Simulation summary

| formula | symmetry | system | method | remark | result |
|---|---|---|---|---|---|
| HfSiO$_{4}$ | I4$_{1}$/amd | complex of a substitutional Al impurity at the Si site and a substitutional Al impurity at the Si site, charge -1, spin 1/2, about Cs symmetry, nucleus: Al with 4 O at 1.70 to 1.81 Å, part of the defect, 1.81 Å from the atom with the most spin | DD-PBE0 on HSE06 geometries | this charge is never the stable one; the sign means little, as η is near 1 | quadrupole coupling eQVzz/h of ²⁷Al 13.5 MHz |
| amorphous Ti$_{36}$Al$_{24}$C$_{40}$ (a-Ti$_{36}$Al$_{24}$C$_{40}$) | - | melt-and-quench method | DFT-PBEsol | some light atoms bonded to each other; not fully relaxed; a learned potential made the glass | typical distance from Al to the nearest Al 2.68 Å; typical distance from Al to the nearest Ti 2.67 Å; typical distance from Al to the nearest C 2.02 Å; typical distance from Ti to the nearest Ti 2.81 Å; typical distance from Ti to the nearest C 2.07 Å; typical distance from C to the nearest C 2.64 Å |
| a-InGaZnO$_{4}$ (6.9 OH/nm²) | - | band of the bend of OH bonded to In and Zn (the higher in wavenumber of 2 such; one mode per cell) at the reacting site before the step O-H* + AlMe3 → O-AlMe2* + CH4, cell area 1.2 nm² | DFT-PBEsol | not checked against measurements; one small patch, and a learned potential made the glass | infrared intensity (per cell, field normal to the surface) 0.4 km/mol |
| amorphous 2:1:2 indium-gallium-zinc oxide | - | O atom (bonded to 2 In, 1 Ga and 1 Zn; 2.71 Å from the defect) at an O vacancy holding one H (charge -1; as H on metal; the missing O was bonded to 1 Ga and 3 Zn; nearest metals Zn at 1.7 Å, Ga at 2.1 Å, Zn at 2.5 Å, Zn at 2.8 Å and In at 2.8 Å) | LAK on r2SCAN geometries | such values missed their lab check; a learned potential made the glass; it may ionize in a larger cell; metals trap two of the electrons, and in HSE06 such forms are almost never as stable as charge +1 | quadrupole coupling C_Q of ¹⁷O -2.28 MHz |
| SiHCl$_{3}$* → SiCl$_{3}$* + H* on Co/Si-terminated CoSi(100) with 1.9 (EtCp) per nm² already adsorbed | - | surface cell area 1.56 nm² | rev-vdW-DF2 | this method missed its lab check on clean surfaces' barriers; it binds differently on the clean surface; the clean surface's cell may differ in width; the clean surface's value is doubtful | energy of the transition state less that on the clean surface, both relative to the gas 1.03 eV |
| θ-Al$_{2}$O$_{3}$ | - | complex of a substitutional N impurity at the O site and the Al vacancy, charge 0, spin 1, on the Al site with 4 O at a mean 1.77 Å and the O site with 3 Al at a mean 1.83 Å, about Cs symmetry, nucleus: O with 4 Al at 1.79 to 2.02 Å, 3.2 Å from the atom with the most spin | PBEsol on HSE06 geometries | - | isotropic ¹⁷O hyperfine coupling a -7.04 MHz; axial ¹⁷O hyperfine coupling b (A∥ = a + 2b) -1.31 MHz; quadrupole coupling eQVzz/h of ¹⁷O 0.77 MHz; net spin on the atom (in its Voronoi cell) 0.017 electrons |
| reaction 4 W(s) + Zn(C2H5)2(g) → 4 WC(s) + Zn(s) + 5 H2(g) | - | - | r2SCAN+rVV10//rev-vdW-DF2 | this method missed its lab check, putting depositions too far uphill | electronic reaction energy -1.21 eV; reaction free energy with each gas at 1 bar (200 °C) -4.05 eV; reaction free energy with each gas at 1 bar (300 °C) -4.43 eV; reaction free energy with each gas at 1 bar (400 °C) -4.82 eV |
| amorphous In-Ga-Zn oxide (In:Ga:Zn = 1:3:2) | - | O atom (of a hydroxyl; neighbours Ga at 1.88 Å (which has 5 O), Zn at 1.96 Å (4 O); H at 1.002 Å; 1.0 Å from the defect) at interstitial H (charge +1; as a hydroxyl; nearest metals Zn at 2.3 Å, Ga at 2.3 Å, Zn at 2.8 Å, Ga at 2.9 Å and Ga at 3.0 Å) | HSE06 on r2SCAN geometries | such values missed their lab check; a learned potential made the glass; includes a lasting rearrangement of the glass; the sign means little, as η is near 1 | quadrupole coupling C_Q of ¹⁷O 5.51 MHz; field-gradient asymmetry η 0.76 |
| a-Ga$_{2}$O$_{3}$ | - | Ga atom (bonded to 5 O; 3.71 Å from the defect) at an O vacancy with one H 2.4 Å away (charge -1; as H on metal; the missing O was bonded to 4 Ga; the metals nearest to the vacant site are Ga at 1.2 Å, Ga at 1.5 Å, Ga at 3.2 Å, Ga at 3.4 Å and Ga at 3.4 Å) | DFT (r2SCAN) | not checked against measurements; a learned potential made the glass; metals trap two of the electrons; without the cell's charged background, about 0.2 eV higher per unit of positive charge; with the core hole its sign may differ | initial-state Ga 1s binding-energy shift (relative to its element's mean in the defect-free film) -0.50 eV; initial-state Ga 1s binding-energy shift (relative to the same atom without the defect) -0.30 eV |
| amorphous In-Ga-Zn oxide (In:Ga:Zn = 1:2:1) | - | Zn atom (bonded to 5 O at 1.96 to 2.39 Å), defect-free, quenched sample 5 | LAK on r2SCAN geometries | such values missed their lab check; a learned potential made the glass | quadrupole coupling C_Q of ⁶⁷Zn -18.2 MHz |
| AlOs | Pm$\bar{3}$m | Sc diffusing by the vacancy mechanism, starting from Sc_Os + V_Os, lowest-energy pair with Sc moved to the Al site | RPBE on r2SCAN geometries | not checked against measurements; the host rearranges differently round the pair and the lone vacancy | solute-vacancy binding energy (positive if they attract) 0.15 eV |
| splitting of surface-bound N$_{2}$H$_{4}$ into 2 surface-bound NH$_{2}$ fragments on ruthenium(10$\bar{1}$5) with a pre-existing oxygen coverage of 8.9 atoms per nm² | - | surface cell area 1.35 nm² | harmonic transition-state theory on rev-vdW-DF2 | this method missed its lab check on clean surfaces' barriers; the layer rearranges into a higher form than its reference, and a lower one may exist; the search may have missed a lower arrangement of the layer | log10 of the forward rate constant in s⁻¹ (200 °C) 4.8; log10 of the forward rate constant in s⁻¹ (300 °C) 6.4; log10 of the forward rate constant in s⁻¹ (400 °C) 7.5; log10 of the backward rate constant in s⁻¹ (300 °C, per site at unit coverages) -5.7 |